[HSE03] VMo3 (space group Immm): volume = 15 Å³/atom
[r2SCAN+SOC] Sc4Au3In (space group R-3m): volume = 20 Å³/atom
[r2SCAN+SOC] MgScCu4 (space group F-43m): volume = 14 Å³/atom
[PBEsol] MoAgNi2 (space group I-4m2): formation energy = 0.3 eV/atom
[HSE06] MoPd2 (space group Immm): density of states within about 0.2 eV of the Fermi level = 0.486 states/eV per atom, mean Fermi velocity = 6.059 10⁵ m/s
[HSE06] Fr4ClBr3 (space group Pm-3m): lowest optical phonon at the zone centre (negative if imaginary) = 20.96 cm⁻¹
[HSE12s] Ti3Au (space group P4/mmm), +1% biaxial strain in the (001) plane: lowest optical phonon at the zone centre (negative if imaginary) = 101.4 cm⁻¹
[r2SCAN] W5Nb4 (space group C2/m) (remark: without LO-TO splitting): highest zone-center phonon = 259 cm-1
[MACE-MPA-0 (machine-learned potential)] Ta3Mn2Fe (space group P4/mmm): volume = 14 Å³/atom
[SCAN+rVV10] Bi2O2Se (bismuth oxyselenide) (space group I4/mmm): calculated band gap = 0.7 eV
[r2SCAN] Ca2Al2Se5 (space group Ima2): electron effective mass = 0.40 m_e
[PBEsol] SrCO3 (space group R3m): formation energy = -2.3 eV/atom [experiment: SrCO3 (Pnma): formation enthalpy -1220.1 kJ/mol (298 K)]
[HISS] Ta2Ru2CN (space group Pm): calculated band gap = 0.0 eV
[PET-MAD-S 1.6 (machine-learned potential)] In4NSb3 (space group P3m1) (remark: without LO-TO splitting): highest zone-center phonon = 520 cm-1
[r2SCAN] AgIn2AsTe2 (space group I-4m2) (remark: without LO-TO splitting): highest zone-center phonon = 204 cm-1
[r2SCAN+D3(BJ)] Hf2SiAsTe2 (space group P-4m2): volume = 23 Å³/atom
[TPSS] Ta4CO3 (space group Pm-3m): density of states within about 0.4 eV of the Fermi level = 0.557 states/eV per atom
[HSE06] Sr2ZnN2 (space group C2/m): calculated band gap = 1.1 eV
[PBEsol] RbKAlF5 (space group Pmmm), +4.5% shear strain between [010] and [100] (remark: without LO-TO splitting): highest zone-center phonon = 621 cm-1
[DD-RSH-CAM] KH2N (space group P21/m): calculated band gap = 5.8 eV
[LDA] AlIrZn2 (space group I-4m2): density of states within about 0.2 eV of the Fermi level = 0.310 states/eV per atom, mean Fermi velocity = 5.975 10⁵ m/s
[r2SCAN] Ta4Mo3 (space group R-3m): resistivity at 300 K = 11 μΩ cm
[r2SCAN] MgBeSe2 (space group I-42d) (remark: without LO-TO splitting): highest zone-center phonon = 499 cm-1
[r2SCAN] Sr2AuBiO6 (space group C2/m), -0.8% biaxial strain in the (010) plane: volume = 15 Å³/atom
[PET-OMat-S (machine-learned potential)] In4GeS3 (space group I4/mmm): elastic constant C44 = 26.30 GPa, Poisson's ratio (Hill average) = 0.299, longitudinal speed of sound in a polycrystal = 4.204 km/s, transverse speed of sound in a polycrystal = 2.252 km/s, elastic Debye temperature = 263.9 K
[PET-OMat-S (machine-learned potential)] BaPtZn2Si (space group I4mm) (remark: without LO-TO splitting): highest zone-center phonon = 271 cm-1
[r2SCAN+SOC] V2Sn (space group I4/mmm), +2% biaxial strain in the (100) plane: density of states within about 0.2 eV of the Fermi level = 0.612 states/eV per atom, mean Fermi velocity = 3.445 10⁵ m/s, energy relative to the unstrained cell = 8.855 meV/atom, mean in-plane stress, positive in tension = 4.571 GPa
[r2SCAN] NbRhGe (space group F-43m), +1.5% uniaxial strain along [110], other dimensions held: energy relative to the unstrained cell = 3.452 meV/atom, uniaxial stress, positive in tension = 4.417 GPa
[MACE-MPA-0 (machine-learned potential)] RbAgSb2S4 (space group C2), on the lattice of RbKSb2S4 (remark: doubtful: a control may not isolate what it is meant to, or may not be quite as described; without LO-TO splitting): highest zone-center phonon = 323 cm-1
[PBEsol+SOC] Ti3Mn2Fe (space group P4/mmm), +1.5% biaxial strain in the (001) plane: density of states within about 0.2 eV of the Fermi level = 0.831 states/eV per atom, largest spin moment on one atom = 0.789 μB, largest orbital moment on one atom, in size = 0.011 μB
[HSE06] Cu2ZnCdV2O8 (space group C2/m), +4.5% biaxial strain in the (001) plane, other dimensions held: calculated smallest direct gap = 2.394 eV
[PET-OMAD-S (machine-learned potential)] MgAuZn2Se4 (space group I-42m): formation energy = -0.5 eV/atom